Simulation summary

1. Ta3Cu2Al3 (P3m1): EAM (force field) (remark: without LO-TO splitting) highest phonon wavenumber at q = 0 (without LO–TO splitting) 258 1/cm
2. GaAl3N2P2 (P3m1), (0001) plane strained biaxially by +3%: PBEsol (remark: without LO-TO splitting) highest phonon wavenumber at q = 0 (without LO–TO splitting) 675 1/cm